1. rock-salt LaS (Fm3̄m, no. 225): DFT-PBEsol bulk modulus K 90 GPa; vs observed: bulk modulus 89 GPa
2. tetragonal Zr₈In₄GaSn₃ (I4/mmm, no. 139): PET-OMat-S (machine-learned potential) bulk modulus K 94 GPa
3. tetragonal Fe₄CoNi₃ (P4mm, no. 99): MEAM (force field) bulk modulus K 181 GPa
4. orthorhombic Ga₃AlN₃P (Imm2, no. 44), Cm ordering, 42% unlike pairs: MACE-MPA-0+D3(BJ) (machine-learned potential) bulk modulus K 115 GPa
5. orthorhombic BeZn₃TeS₃ (Ima2, no. 46): PET-MAD-S 1.6 (machine-learned potential) bulk modulus K 69 GPa
6. cubic VRuFeIn (F4̄3m, no. 216): DFT-r2SCAN (remark: doubtful: a missing or small moment may come from starting with too little spin, or none) bulk modulus K 219 GPa
7. monoclinic Cu₈AgAu (P2/m, no. 10): DFT-HSE06 bulk modulus K 122 GPa
8. orthorhombic Pb₂MgSbBi (Cmc2₁, no. 36): MACE-MPA-0 (machine-learned potential) bulk modulus K 30 GPa